TASK run on near-interface oxygen vacancy in a-Al2O3/a-InGaZnO4, site in the amorphous InGaZnO4 film, 2.5 Å off interface 2, bonds to 1 gallium, 2 indium and 1 zinc (remark: one site in one model; a nearby site is lower; a lower state of another sort isn't counted; not converged with the cell's size; a lower structure may be missing; the same calculation in HSE06 missed its lab check) finished: effective correlation energy U (charge +1) = -1.58 eV
CCSD(T)//ωB97X-D3(BJ) run on reaction CF3CF=CH2(g) + e⁻ → CH2CFCF2⁺(g) + F(g) + 2e⁻, parent molecule: 2,3,3,3-tetrafluoropropene finished: thermochemical threshold energy at 0 K = 13.14 eV
r2SCAN meta-GGA run on BaPtSi [P213], geometry optimized at the r²SCAN level finished: product ρλ of resistivity and mean free path (constant mean free path) = 42.8 ×10⁻¹⁶ Ω m²
DD-PBE0 run on N dopant at the O site of amorphous In-Zn-O with cation ratio In:Zn = 1:2, site: O, original first shell: 3 Zn at 1.92/1.99/2.08 Å + 1 In at 2.10 Å (remark: a learned potential made the glass; not checked against measurements, and a related check on crystals missed; one site in one model) finished: reaction energy of filling the O vacancy (negative if favourable) (from ½N2, charge 0 when empty and -1 when filled, Fermi level at the conduction band minimum) = 0.89 eV, reaction energy of filling the O vacancy (negative if favourable) (from ½N2, charge +2 when empty and -1 when filled, Fermi level at the conduction band minimum) = 0.61 eV
optB88-vdW//rev-vdW-DF2 run on SiH2Br_ads → SiHBr_ads + H_ads on silicon-terminated tetragonal MoSi2(112) (remark: not checked against measurements) finished: reaction energy (each species adsorbed separately) = -0.28 eV
PBE0-D3(BJ) run on gas-phase reaction La(OiPr)3 → La(OH)(OiPr)2 + propene (remark: not checked against measurements) finished: activation enthalpy at 298 K (one step) = 268.4 kJ/mol, activation entropy at 298 K and 1 bar (one step) = -3 J/(mol K)
HSE06 hybrid DFT run on beta-SiC, H interstitial next to a N-on-C substitution, lowest-energy structure taken separately for each charge (remark: the pair may not be bound; not checked against measurements) finished: lowest principal value of the elastic dipole (positive if it expands the crystal) (charge +2, Fermi level at the valence band top) = -4.7 eV, middle principal value of the elastic dipole (positive if it expands the crystal) (charge +2, Fermi level at the valence band top) = 0.3 eV, highest principal value of the elastic dipole (positive if it expands the crystal) (charge +2, Fermi level at the valence band top) = 2.1 eV
HSE06 on r2SCAN geometries run on a-In–Ga–Zn–O with cation ratio In:Ga:Zn = 2:1:1, Zn atom (neighbours O at 1.90, 1.91, 2.05 and 2.31 Å; nearest metal Ga at 3.21 Å; 3.06 Å from the defect) at an O vacancy (charge +2; the missing O was bonded to 3 In and 1 Zn; nearest metals In at 2.1 Å, In at 2.4 Å, Zn at 2.5 Å, In at 2.8 Å and Zn at 3.1 Å) (remark: such values missed their lab check; a learned potential made the glass; includes a lasting rearrangement of the glass) finished: quadrupole coupling C_Q of ⁶⁷Zn = 32.7 MHz, field-gradient asymmetry η = 0.83
HSE06 + Boltzmann transport with a constant mean free path run on LaIrIn5 [P4/mmm], geometry optimized at the r²SCAN level (remark: not checked against measurements) finished: transverse orbital magnetoresistance Δρ/ρ (averaged over three axes, with field times mean free path at 100 T nm) = 2.2 %, transverse orbital magnetoresistance Δρ/ρ (averaged over three axes, with field times mean free path at 1000 T nm) = 44 %, longitudinal orbital magnetoresistance Δρ/ρ (averaged over three axes, with field times mean free path at 100 T nm) = 0.59 %, longitudinal orbital magnetoresistance Δρ/ρ (averaged over three axes, with field times mean free path at 1000 T nm) = 11 %
scalar-relativistic MP2 run on isolated Mn⁰–Pd⁰ atom pair, lowest-lying state found, central collision (b = 0), energy in the centre-of-mass frame (remark: not checked against measurements; less sure, as one determinant describes the pair poorly) finished: distance of closest approach (at 3 eV) = 1.715 Å, distance of closest approach (at 10 eV) = 1.526 Å
r2SCAN+rVV10 run on (100) HfF4, reaction Hf(NMe2)3* + F* → Hf vacancy + HfF(NMe2)3(g) at a top Hf atom (originally bonded to 6 F), cell area 1.52 nm² (remark: not checked against measurements; a state may be metastable) finished: desorption energy of the etch product = 3.31 eV
ωB97M-V//ωB97X-D3(BJ) run on gaseous RuO2H⁺, rearranged, cation of: hydridodioxoruthenium finished: ground-state spin multiplicity = 3
r2SCAN meta-GGA run on Ta [Im-3m], substitutional B dopant (remark: not checked against measurements) finished: formation energy relative to that of B's most stable site = 1.93 eV
transition-state theory on HSE06-D3(BJ)//r2SCAN+rVV10 run on OH-terminated amorphous Al2O3 (7.2 OH nm⁻²), reaction O-H* + HfI4 → O-HfI3* + HI, surface cell area 1.11 nm², p = 10 Pa (remark: not checked against measurements; one patch of a glass that a learned potential made; other bonds change too; the slab has a lower form) finished: Arrhenius activation energy of desorption of the gaseous product (250 °C) = 0.54 eV, log10 of the rate constant of desorption of the gaseous product in s⁻¹ (250 °C) = 9.8
RPBE run on 6-atom ruthenium nucleus on clean WC(0001) (W-terminated), minimum-energy configuration found, non-reacted with the surface (remark: the same calculation in r2SCAN+rVV10 missed its lab check) finished: binding energy per atom against isolated adatoms (positive if bound) = 0.34 eV, energy to detach one atom as an isolated adatom = 0.87 eV, energy per atom relative to the bulk metal = 0.10 eV, binding energy per atom against free atoms (positive if bound) = 5.88 eV, energy to split into adsorbed clusters of 3 and 3 atoms = 1.19 eV
DFT (PBEsol) run on RhAl [Pm-3m], anti-site disordering, long-range atomic order 0.91, ordered limit 1, random limit 0 finished: typical distance from Al to the nearest Al = 2.92 Å, typical distance from Al to the nearest Rh = 2.53 Å, typical distance from Rh to the nearest Rh = 2.94 Å